Simulation summary

r²SCAN predicts that monoclinic InGaAl₂N₃As in Pm has a density of 5.160 g/cm³, a mean distance to the nearest neighbour of 2.040 Å, a lattice constant a of 5.639 Å, a lattice constant b of 3.341 Å, a lattice constant c of 6.077 Å and a β of the conventional cell of 92.41 °.
r²SCAN gives Sr2Au2MgO2Se2 in I4/mmm a density of 7.870 g/cm³, a mean distance to the nearest neighbour of 2.510 Å, a lattice constant a of 4.113 Å, a lattice constant c of 19.54 Å and a mean distance from the Au site to its 4 nearest neighbours of 2.798 Å.